First-principles data

At the rev-vdW-DF2 level, HI_ad on the Si termination of tetragonal WSi2(112) already bearing I adatoms at an areal density of 6.4 nm⁻² (lateral cell area: 1.24 nm²) (remark: the surface itself rearranges) shows an I–H bond length in the adsorbate of 1.65 angstrom.